DFT results

LAK + Landauer transport gives interstitial C at the asymmetric 86° grain boundary (8 -9 1 5)/(4 -3 -1 -15) in hcp Ru (site ranked 2 of 84 from the most stable by a learned potential, 0.97 solute atoms per nm²) (remark: the same calculation in r2SCAN missed its lab check on pure metals' clean boundaries) a solute-induced increase in specific grain boundary resistance of -0.002 fΩ m², an area-specific resistance of 0.820 fΩ m², a mean probability of electron backscattering into the (8 -9 1 5) grain for incidence from that grain of 54.4 %, a mean probability of electron backscattering into the (4 -3 -1 -15) grain for incidence from that grain of 60.4 % and a Landauer–Büttiker conductance per unit area of 0.7004 ×10¹⁵ S/m².

LAK + Landauer transport gives W_Al substitution at the (101)[010] STGB in θ-CuAl2 (number of solute atoms per unit GB area = 4.34 nm⁻²) (remark: the same calculation in r2SCAN missed its lab check on pure metals' clean boundaries; a lower structure of the clean boundary exists; may not be converged) a solute-induced increase in specific grain boundary resistance of 1.11 fΩ m², an area-specific resistance of 1.78 fΩ m², a mean electron reflectance of 63.1 % and a Landauer–Büttiker conductance per unit area of 0.3533 ×10¹⁵ S/m².

LAK + Landauer transport predicts that asymmetric Σ75 boundary between bcc Mo grains with (3 -4 0) and (2 -11 10) boundary planes, misorientation 52.2°, with an interstitial H atom (MLFF-screened site, rank 24 out of 210 counting from the most stable, areal solute concentration 0.67 atoms/nm²) (remark: the same calculation in r2SCAN missed its lab check on pure metals' clean boundaries) has a solute-induced increase in specific grain boundary resistance of 0.023 fΩ m², an area-specific resistance of 1.02 fΩ m², a mean probability of electron backscattering into the (3 -4 0) grain for incidence from that grain of 54.1 %, a mean probability of electron backscattering into the (2 -11 10) grain for incidence from that grain of 53.4 % and a Landauer–Büttiker conductance per unit area of 0.5257 ×10¹⁵ S/m².

r²SCAN + Landauer transport gives O_i at the asymmetric Σ17 61.9° (1 -5 5)/(-7 -1 1) GB in fluorite CoSi2 (MLFF-screened site, rank 3 out of 77 counting from the most stable, areal solute concentration 0.99 atoms/nm²) (remark: this method missed its lab check on pure metals' clean boundaries; may depend on the cell's size; may not be converged) a solute-induced increase in specific grain boundary resistance of -0.33 fΩ m², an area-specific resistance of 2.64 fΩ m², a mean probability of electron backscattering into the (1 -5 5) grain for incidence from that grain of 67.9 %, a mean probability of electron backscattering into the (-7 -1 1) grain for incidence from that grain of 67.6 % and a Landauer–Büttiker conductance per unit area of 0.2568 ×10¹⁵ S/m².

r²SCAN + Landauer transport predicts that F at the asymmetric 52.2° grain boundary (3 -4 0)/(2 -11 10) (Σ75) in fcc Cu (lowest arrangement found, 4.17 solute atoms per nm²) (remark: this method missed its lab check on pure metals' clean boundaries; the solute changed the boundary's structure) has a solute-induced increase in specific grain boundary resistance of 0.338 fΩ m², an area-specific resistance of 0.534 fΩ m², a mean electron reflectance of 38.4 % and a Landauer–Büttiker conductance per unit area of 0.7194 ×10¹⁵ S/m².

PBEsol + Landauer transport predicts that Ti impurity at the fcc Rh Σ9 (221)[1-10] symmetric tilt GB (replacing Rh, 1.15 solute atoms per nm²) (remark: the same calculation in r2SCAN missed its lab check on pure metals' clean boundaries; may not be converged) has a solute-induced increase in specific grain boundary resistance of 0.053 fΩ m², an area-specific resistance of 0.460 fΩ m², a mean electron reflectance of 50.8 % and a Landauer–Büttiker conductance per unit area of 1.104 ×10¹⁵ S/m².

PBEsol + Landauer transport gives substitutional Ag on Ni sites at the Σ3 (112)[1-10] STGB in CsCl-structured NiAl (number of solute atoms per unit GB area = 4.98 nm⁻²) (remark: the same calculation in r2SCAN missed its lab check on pure metals' clean boundaries; the solute changed the boundary's structure; may not be converged) a solute-induced increase in specific grain boundary resistance of 0.040 fΩ m², an area-specific resistance of 0.321 fΩ m², a mean electron reflectance of 25.2 % and a Landauer–Büttiker conductance per unit area of 0.7857 ×10¹⁵ S/m².

PBEsol + Landauer transport predicts that chlorine substituted for silicon at the (011) twin boundary in MnP-structured NiSi (number of solute atoms per unit GB area = 1.51 nm⁻²) (remark: the same calculation in r2SCAN missed its lab check on pure metals' clean boundaries; may not be converged) has a solute-induced increase in specific grain boundary resistance of 0.15 fΩ m², an area-specific resistance of 1.93 fΩ m², a mean electron reflectance of 52.4 % and a Landauer–Büttiker conductance per unit area of 0.2712 ×10¹⁵ S/m².